{"formula": "clean AlN(0001) surface with aluminum adatoms in a (2×2) arrangement", "case": "reaction InCH3(g) → InCH3* (adsorption of a growth species), 1.00 nm² cell", "xc": "HSE06-D3(BJ)//r²SCAN+rVV10", "remark": "not checked against measurements", "adsorption energy (negative values indicate binding) [eV]": -2.77}
{"formula": "AlMe2Cl adsorbed on fluorinated wurtzite ZnO(0001), with 5.6 bridging F per nm²", "case": "coverage 0.92 per nm², intact", "xc": "r²SCAN+rVV10", "remark": "not checked against measurements; the slab has an unscreened polarization field; at best metastable, as a reacted form is lower in r2SCAN+rVV10; a bond of the surface opens", "E_ad with ½ E([AlMe2Cl]2) as the gas-phase reference [eV]": -1.84}
{"formula": "AlMe3 adsorbed on GaAs(100)-(2×2), ending in As dimers with one H each", "case": "coverage 0.78 per nm², intact", "xc": "ωB97M-V//r²SCAN+rVV10", "remark": "not checked against measurements", "adsorption energy referenced to half a gas-phase Al2Me6 dimer [eV]": -0.46}
{"formula": "clean GaN(000-1) surface with gallium adatoms in a (2×2) arrangement", "case": "reaction InCH3(g) → InCH3* (adsorption of a growth species), 1.05 nm² cell", "xc": "RPBE//r²SCAN+rVV10", "remark": "not checked against measurements; a bond of the slab itself opens", "adsorption energy (negative values indicate binding) [eV]": -1.90}
{"formula": "AlMe3 adsorbed on bare amorphous HfO2", "case": "coverage 0.84 per nm², intact", "xc": "ωB97M-V//r²SCAN+rVV10", "remark": "not checked against measurements; one small patch, and a learned potential made the glass", "adsorption energy referenced to half a gas-phase Al2Me6 dimer [eV]": -2.11}
{"formula": "single O2 molecule on freestanding monolayer h-BN with a pore formed by removing one N atom and its three neighbors and replacing the 6 edge atoms with O", "xc": "rev-vdW-DF2 on r²SCAN+rVV10 geometries", "remark": "r2SCAN+rVV10 missed its lab check on the few such cases measured", "energy of the physisorbed state relative to the separated adsorbate and surface [eV]": -0.116}
{"formula": "AlMe3 adsorbed on a free monolayer of MoS2, with one top S in 16 missing", "case": "coverage 0.72 per nm², intact", "xc": "ωB97M-V//r²SCAN+rVV10", "remark": "not checked against measurements", "adsorption energy referenced to half a gas-phase Al2Me6 dimer [eV]": -0.23}
{"formula": "hydrogen atom adsorbed on the (110) surface of tungsten", "case": "1.8 H atoms/nm², most stable site", "xc": "r²SCAN+rVV10 on rescaled rev-vdW-DF2 geometries", "remark": "the same calculation in rev-vdW-DF2 missed its lab check on pure metals", "dissociative adsorption energy of gaseous H2 per H atom (negative for exothermic adsorption) [eV]": -0.84}
{"formula": "one H2S molecule on free-standing nanoporous graphene (one C6 ring removed, 6 pore-edge C atoms replaced by N)", "xc": "RPBE-D3(0) on r²SCAN+rVV10 geometries", "remark": "r2SCAN+rVV10 missed its lab check on the few such cases measured; the molecule can also react with the sheet", "adsorption energy (in its physisorption well on the way in, negative if bound) [eV]": -0.440, "adsorption energy (in its physisorption well on the way out, negative if bound) [eV]": -0.370}
{"formula": "AlCl3 on a fluorinated bixbyite In2O3(111) slab with 3.4 F in bridging sites per nm²", "case": "coverage 0.56 per nm², intact", "xc": "r²SCAN+rVV10", "remark": "not checked against measurements; a bond of the surface opens", "E(adsorbate/surface) − E(surface) − ½E(Al2Cl6) [eV]": -2.14}
{"formula": "AlMe2Cl adsorbed on bare Si(100), with buckled dimers (p(2×2))", "case": "coverage 0.85 per nm², intact", "xc": "ωB97M-V//r²SCAN+rVV10", "remark": "the same calculation in r2SCAN+rVV10 missed its lab check; partly dissociated, with a bond stretched by over 18%; at best metastable, as a reacted form is lower in r2SCAN+rVV10", "E_ad with ½ E([AlMe2Cl]2) as the gas-phase reference [eV]": -1.38}
{"formula": "AlMe3 adsorbed on α-cristobalite SiO2(101) with 4.9 Si-CH3 per nm²", "case": "coverage 0.61 per nm², intact", "xc": "r²SCAN+rVV10", "remark": "not checked against measurements", "adsorption energy referenced to half a gas-phase Al2Me6 dimer [eV]": 0.14}
{"formula": "single Ar atom on freestanding graphene with one C monovacancy", "xc": "rev-vdW-DF2 on r²SCAN+rVV10 geometries", "remark": "r2SCAN+rVV10 missed its lab check on the few such cases measured", "energy of the physisorbed state relative to the separated adsorbate and surface [eV]": -0.092}
{"formula": "AlMe2Cl adsorbed on amorphous Si3N4 with 4.3 F and 4.3 NH per nm²", "case": "coverage 0.86 per nm², intact", "xc": "rev-vdW-DF2//r²SCAN+rVV10", "remark": "not checked against measurements; one small patch, and a learned potential made the glass; the surface is metastable, as it has a lower form", "E_ad with ½ E([AlMe2Cl]2) as the gas-phase reference [eV]": -0.51}
{"formula": "one Ne atom on free-standing graphene with a six-atom hole (one ring) whose 6 rim atoms each carry one H", "xc": "RPBE-D3(0) on r²SCAN+rVV10 geometries", "remark": "r2SCAN+rVV10 missed its lab check on the few such cases measured", "energy of the physisorbed state relative to the separated adsorbate and surface [eV]": -0.049}
{"formula": "silicon atom adsorbed on the (100) surface of iridium", "case": "1.7 Si atoms/nm², most stable site", "xc": "BEEF-vdW on rescaled rev-vdW-DF2 geometries", "remark": "the same calculation in rev-vdW-DF2 missed its lab check on pure metals; the real surface reconstructs, unlike this one", "adsorption energy (Si taken from solid Si, negative if exothermic) [eV]": -2.10}
{"formula": "AlMe2Cl adsorbed on bare Al(111)", "case": "coverage 0.91 per nm², intact", "xc": "rev-vdW-DF2", "remark": "the same calculation in r2SCAN+rVV10 missed its lab check", "E_ad with ½ E([AlMe2Cl]2) as the gas-phase reference [eV]": -0.28}
{"formula": "AlCl3/fluorinated β-Ga2O3(010) (F_t 2.9 nm⁻², F_br 8.7 nm⁻²)", "case": "coverage 0.73 per nm², intact", "xc": "RPBE-D3//r²SCAN+rVV10", "remark": "not checked against measurements; the surface is metastable, as it has a lower form", "E(adsorbate/surface) − E(surface) − ½E(Al2Cl6) [eV]": -1.25}
{"formula": "sulfur atom adsorbed on the (111) surface of rhodium", "case": "1.8 S atoms/nm², most stable site", "xc": "rev-vdW-DF2", "remark": "this method missed its lab check on pure metals", "adsorption energy of S relative to H2S(g) − H2(g) (negative = exothermic) [eV]": -2.43}
{"formula": "AlCl3 on Mo(110) with one threefold-hollow O per two surface Mo atoms in a (2×1) arrangement", "case": "coverage 0.89 per nm², intact", "xc": "rev-vdW-DF2", "remark": "not checked against measurements; at best metastable, as a reacted form is lower in r2SCAN+rVV10", "E(adsorbate/surface) − E(surface) − ½E(Al2Cl6) [eV]": -1.31}
{"formula": "AlMe2Cl adsorbed on fluorinated rutile TiO2(110), with 5.2 terminal F and 5.2 bridging F per nm²", "case": "coverage 0.87 per nm², intact", "xc": "r²SCAN+rVV10", "remark": "not checked against measurements; the gap nearly closes, so it's sensitive to the cell and method; depends on the slab's thickness; the surface is metastable, as it has a lower form; at best metastable, as a reacted form is lower in r2SCAN+rVV10", "E_ad with ½ E([AlMe2Cl]2) as the gas-phase reference [eV]": -0.44}
{"formula": "fluorine atom adsorbed on the (111) surface of platinum", "case": "2.1 F atoms/nm², most stable site", "xc": "RPBE on rescaled rev-vdW-DF2 geometries", "remark": "the same calculation in rev-vdW-DF2 missed its lab check on pure metals", "adsorption energy (F taken from gaseous HF minus ½ H2, negative if exothermic) [eV]": 0.89}
{"formula": "AlMe2Cl adsorbed on bare tetragonal SrTiO3(001), TiO2-ended", "case": "coverage 0.83 per nm², intact", "xc": "rev-vdW-DF2//r²SCAN+rVV10", "remark": "not checked against measurements; partly dissociated, with a bond stretched by over 18%; the real surface's reconstruction is left out; at best metastable, as a reacted form is lower in r2SCAN+rVV10", "E_ad with ½ E([AlMe2Cl]2) as the gas-phase reference [eV]": -1.72}
{"formula": "AlCl3 on fluorinated bixbyite Y2O3(111) (9.3 F/nm²)", "case": "coverage 0.52 per nm², intact", "xc": "r²SCAN+rVV10", "remark": "not checked against measurements; one of several forms of this termination", "E(adsorbate/surface) − E(surface) − ½E(Al2Cl6) [eV]": -2.57}
{"formula": "AlMe2Cl adsorbed on bare hexagonal La2O3(0001)", "case": "coverage 0.83 per nm², intact", "xc": "rev-vdW-DF2//r²SCAN+rVV10", "remark": "not checked against measurements", "E_ad with ½ E([AlMe2Cl]2) as the gas-phase reference [eV]": -1.82}
{"formula": "clean GaP(001)-2×4 with mixed dimers", "case": "reaction InCH3(g) → InCH3* (adsorption of a growth species), 2.36 nm² cell", "xc": "rev-vdW-DF2//r²SCAN+rVV10", "remark": "not checked against measurements; a bond of the slab itself opens", "adsorption energy (negative if bound) [eV]": -1.43}
{"formula": "AlMe3 adsorbed on Ru(0001), with a full layer of H in fcc hollows", "case": "coverage 0.99 per nm², intact", "xc": "rev-vdW-DF2", "remark": "not checked against measurements", "adsorption energy referenced to half a gas-phase Al2Me6 dimer [eV]": -0.06}
{"formula": "atomic carbon adsorbed on the silicon-terminated (10-12) surface of TaSi2", "case": "1.0 C atoms/nm², most stable site", "xc": "RPBE on rescaled rev-vdW-DF2 geometries", "remark": "the same calculation in rev-vdW-DF2 missed its lab check on pure metals", "C adsorption energy relative to gas-phase CH4 − 2 H2 (negative = exothermic) [eV]": 2.23}
{"formula": "AlCl3 adsorbed on a bare amorphous InGaZnO4 slab", "case": "coverage 0.86 per nm², intact", "xc": "ωB97M-V//r²SCAN+rVV10", "remark": "not checked against measurements; one small patch, and a learned potential made the glass", "E(adsorbate/surface) − E(surface) − ½E(Al2Cl6) [eV]": -3.29}
{"formula": "one He atom on free-standing pristine monolayer InSe", "xc": "HSE06-D3(BJ) on r²SCAN+rVV10 geometries", "remark": "r2SCAN+rVV10 missed its lab check on the few such cases measured", "energy of the physisorbed state relative to the separated adsorbate and surface [eV]": -0.027, "energy at the in-pore minimum relative to the free gas [eV]": 0.53}
{"formula": "atomic N on the Ni/Si-terminated NiSi(111) surface", "case": "axes b < a < c, 1.3 N atoms/nm², most stable site", "xc": "RPBE on rescaled rev-vdW-DF2 geometries", "remark": "the same calculation in rev-vdW-DF2 missed its lab check on pure metals", "adsorption energy of N relative to gas-phase NH3 − 3/2 H2 (negative = exothermic) [eV]": 0.49}
{"formula": "atomic H on the Ru/Si-terminated CsCl-type RuSi(110) surface", "case": "1.4 H atoms/nm², most stable site", "xc": "RPBE on rescaled rev-vdW-DF2 geometries", "remark": "the same calculation in rev-vdW-DF2 missed its lab check on pure metals", "dissociative adsorption energy of gaseous H2 per H atom (negative for exothermic adsorption) [eV]": -0.10}